First-principles data

Compound	Functional	Remark	Result
CuAlTe<sub>2</sub>(001) [I-42d]/ZnTe(100) [F-43m] heterostructure, coincidence cell 2	r²SCAN+rVV10	not checked against measurements	valence-band edge of the film above that of the substrate 0.43 eV; conduction-band edge of the film above that of the substrate 0.41 eV
amorphous Ta0.8Hf0.2O2.06N0.23 on GaN	r2SCAN	a learned potential made the glass	gate dielectric density 7.377 g/cm3; insulator ε<sub>∞</sub> 4.130
R-3 MgPSe3(0001) on P-3m1 SnSe2(0001)	r²SCAN+rVV10	-	ideal work of separation 0.26 J/m^2; minimum interfacial distance 3.84 Å; dipole-induced potential shift at the interface -0.07 eV
c-BN(001)–ErSi interface	r2SCAN	-	energy per unit interface area 3.30 J/m^2
GaN–Ta<sub>0.9</sub>La<sub>0.1</sub>O<sub>1.46</sub>N<sub>0.63</sub> interface	r2SCAN	a learned potential made the glass	gate dielectric density 7.737 g/cm3; insulator ε<sub>∞</sub> 5.120
In<sub>0.6875</sub>Ga<sub>0.3125</sub>As<sub>0.75</sub>Sb<sub>0.25</sub>/In<sub>0.9375</sub>Al<sub>0.0625</sub>As<sub>0.6875</sub>Sb<sub>0.3125</sub> heterojunction, (001) orientation, at the in-plane lattice constant of GaSb	HSE06 + spin-orbit coupling	-	conduction-band edge of the second layer above that of the first layer 0.071 eV; valence-band edge of the first layer above that of the second layer -0.050 eV; calculated bandgap of the first layer 0.098 eV; calculated bandgap of the second layer 0.119 eV
HfO<sub>2</sub> covered by crystalline Ru<sub>3</sub>Al, with 7 interfacial O atoms per nm²	r2SCAN	a learned potential made the glass	work function of the separated electrode 5.460 eV; unrelaxed W<sub>ad</sub> 2.742 J/m^2
P-3m1 Ta2C(0001) on Pnma GdAlO3(110)	r²SCAN+rVV10	this method failed a lab check: work of separation	ideal work of separation 1.96 J/m^2
MoB(001) [I4<sub>1</sub>/amd]/PbTiO<sub>3</sub>(100) [P4mm]	r²SCAN+rVV10	this method failed a lab check: work of separation	ideal work of separation 1.66 J/m^2
crystalline TaWC2 on amorphous ZrO2	r²SCAN with HSE06 band edges	a learned potential made the glass; doubtful	Φ<sub>Bp</sub> 3.857 eV
NiAs(10-10) [P6<sub>3</sub>/mmc]/MoSe<sub>2</sub>(0001) [P6<sub>3</sub>/mmc]	r²SCAN+rVV10	this method failed a lab check: work of separation	ideal work of separation 0.38 J/m^2
I4/mcm W5Si3(100) on Fm-3m PbSe(100)	r²SCAN+rVV10	this method failed a lab check: work of separation	ideal work of separation 1.49 J/m^2
rhombohedral RhF3(10-14) on top of rhombohedral BaSnF6(01-12)	r²SCAN+rVV10	-	ideal work of separation 1.63 J/m^2; minimum interfacial distance 2.00 Å; dipole-induced potential shift at the interface 0.59 eV
largely disordered CrHf on amorphous HfSiO4 with 7 O/nm² between them	r2SCAN	a learned potential made the glass; this method failed its lab check	effective metal work function 3.941 eV
CuGaS<sub>2</sub>(101) [I-42d]/CuAlS<sub>2</sub>(101) [I-42d] heterostructure, coincidence cell 2	HSE06	not checked against measurements	valence-band edge of the film above that of the substrate 0.24 eV; conduction-band edge of the film above that of the substrate -0.70 eV
a-SiO<sub>2</sub>/largely crystalline HfO<sub>2</sub> with a layer of (Dy,Ra)O<sub>x</sub>, Dy:Ra = 50:50, at 3.6×10¹⁴ cations/cm²	r²SCAN with HSE06's opening	a learned potential made the glass; this method failed its lab check; 4f levels left out	calculated electronic band gap of the slab model 4.970 eV
GaN–Hf<sub>0.8</sub>Y<sub>0.2</sub>O<sub>1.38</sub>N<sub>0.35</sub> interface	dielectric-dependent PBE0	a learned potential made the glass	calculated band gap of the dielectric 4.763 eV
diamond(110)–RhO<sub>2</sub> interface	r²SCAN with HSE06 band edges	this method failed its lab check	Φ<sub>Bn</sub> 3.60 eV; Φ<sub>Bp</sub> 1.69 eV
YMg(110) [Pm-3m]/NiSi<sub>3</sub>P<sub>4</sub>(102) [I-42m]	r²SCAN+rVV10	-	minimum interfacial distance 2.63 Å; dipole-induced potential shift at the interface -1.09 eV
Ti<sub>5</sub>Te<sub>4</sub>(100) [I4/m]/ScAl<sub>3</sub>N<sub>4</sub>(010) [Cm] [wurtzite (11-20)] interface	r²SCAN+rVV10 with HSE06 band edges	this method failed a lab check: a barrier's change between two metals on one substrate	Φ<sub>Bn</sub> 2.13 eV; Φ<sub>Bp</sub> 2.91 eV
MoO<sub>2</sub>(010) [P2<sub>1</sub>/c]/In<sub>2</sub>Ge<sub>2</sub>O<sub>7</sub>(110) [C2/m]	r²SCAN+rVV10	this method failed a lab check: work of separation	ideal work of separation 1.77 J/m^2
Zr<sub>3</sub>Ge(110) [P4<sub>2</sub>/n]/Si<sub>3</sub>N<sub>4</sub>(10-10) [P31c]	r²SCAN+rVV10	-	minimum interfacial distance 2.18 Å; dipole-induced potential shift at the interface -1.61 eV
4H-SiC–B<sub>2</sub>Si<sub>2</sub>O<sub>7</sub> interface	dielectric-dependent PBE0	a learned potential made the glass	calculated band gap of the dielectric 10.426 eV
AlGaN<sub>2</sub>(000-1)–Ca<sub>2</sub>In interface	r2SCAN	-	energy per unit interface area 0.69 J/m^2